DFT results

Q: What does DFT (r2SCAN) give for Hf3Zr3In2 [Pmmm]?
A: The worst-axis resistivity scaling figure of merit ρ_0 × λ is 17.4 ×10⁻¹⁶ Ω m².

Task: estimate the DFT (r2SCAN) result for W2Ru5SiB2 [P4/mbm].
Answer: worst-axis resistivity scaling figure of merit ρ_0 × λ 38.8 ×10⁻¹⁶ Ω m²

Q: What does DFT (r2SCAN) give for Ca5InGa4 [No. 123]?
A: The worst-axis resistivity scaling figure of merit ρ_0 × λ is 13.6 ×10⁻¹⁶ Ω m².

Task: estimate the DFT (r2SCAN) result for UWB4 [No. 65].
Answer: worst-axis resistivity scaling figure of merit ρ_0 × λ 35.5 ×10⁻¹⁶ Ω m²

Task: estimate the DFT (r2SCAN) result for Ca3Pd4Ge4 [No. 71].
Answer: worst-axis resistivity scaling figure of merit ρ_0 × λ 35.4 ×10⁻¹⁶ Ω m²

Task: estimate the DFT (r2SCAN) result for SrZnGa2Si [No. 44].
Answer: worst-axis resistivity scaling figure of merit ρ_0 × λ 39.7 ×10⁻¹⁶ Ω m²

Task: estimate the DFT (r2SCAN) result for Sm2Ir3Ge5 [No. 72].
Answer: worst-axis resistivity scaling figure of merit ρ_0 × λ 34.2 ×10⁻¹⁶ Ω m²

Q: What does DFT (r2SCAN) give for LaMg4Rh2 [No. 136]?
A: The worst-axis resistivity scaling figure of merit ρ_0 × λ is 23.1 ×10⁻¹⁶ Ω m².

Q: What does DFT (r2SCAN) give for Ca3Au14Bi [P3m1]?
A: The worst-axis resistivity scaling figure of merit ρ_0 × λ is 44.4 ×10⁻¹⁶ Ω m².

Task: estimate the DFT (r2SCAN) result for tetragonal Heusler Rh2FeSb.
Answer: worst-axis resistivity scaling figure of merit ρ_0 × λ 13.8 ×10⁻¹⁶ Ω m² and degree of transport spin polarisation 52 %

Q: What does DFT (r2SCAN) give for Sc4GaSbN [Cmcm]?
A: The worst-axis resistivity scaling figure of merit ρ_0 × λ is 42.9 ×10⁻¹⁶ Ω m² and the degree of transport spin polarisation is 23 %.

Q: What does r2SCAN+rVV10 give for Sr4Bi2N [No. 65]?
A: The worst-axis resistivity scaling figure of merit ρ_0 × λ is 81.8 ×10⁻¹⁶ Ω m².

Q: What does DFT (r2SCAN) give for MgTiPt4Zn2 [No. 123]?
A: The worst-axis resistivity scaling figure of merit ρ_0 × λ is 65.5 ×10⁻¹⁶ Ω m².

Q: What does DFT (r2SCAN) give for Ca4In2Ga [No. 166]?
A: The worst-axis resistivity scaling figure of merit ρ_0 × λ is 42.0 ×10⁻¹⁶ Ω m².

Q: What does r2SCAN+rVV10 give for Ba3La3YSe8 [R-3m]?
A: The worst-axis resistivity scaling figure of merit ρ_0 × λ is 36.6 ×10⁻¹⁶ Ω m².

Q: What does DFT (r2SCAN) give for MgGaGe [No. 166]?
A: The worst-axis resistivity scaling figure of merit ρ_0 × λ is 38.3 ×10⁻¹⁶ Ω m².

Q: What does DFT (r2SCAN) give for LaHfAuAs3 [No. 11]?
A: The worst-axis resistivity scaling figure of merit ρ_0 × λ is 53.7 ×10⁻¹⁶ Ω m².

Q: What does DFT (r2SCAN) give for PdAu6 [No. 123]?
A: The worst-axis resistivity scaling figure of merit ρ_0 × λ is 13.2 ×10⁻¹⁶ Ω m².

Task: estimate the DFT (r2SCAN) result for BaAu4 [No. 12].
Answer: worst-axis resistivity scaling figure of merit ρ_0 × λ 40.8 ×10⁻¹⁶ Ω m²

Q: What does DFT (r2SCAN) give for Zr5Ru4Ag [No. 123]?
A: The worst-axis resistivity scaling figure of merit ρ_0 × λ is 46.7 ×10⁻¹⁶ Ω m².

Q: What does DFT (r2SCAN) give for BaRhPdSb2 [No. 129]?
A: The worst-axis resistivity scaling figure of merit ρ_0 × λ is 33.7 ×10⁻¹⁶ Ω m².

Task: estimate the DFT (r2SCAN) result for TaV2Sb [No. 131].
Answer: worst-axis resistivity scaling figure of merit ρ_0 × λ 37.7 ×10⁻¹⁶ Ω m²

Task: estimate the DFT (r2SCAN) result for SrPt2InSn [No. 129].
Answer: worst-axis resistivity scaling figure of merit ρ_0 × λ 21.4 ×10⁻¹⁶ Ω m²

Task: estimate the DFT (r2SCAN) result for LaRhSe [No. 156].
Answer: worst-axis resistivity scaling figure of merit ρ_0 × λ 180 ×10⁻¹⁶ Ω m²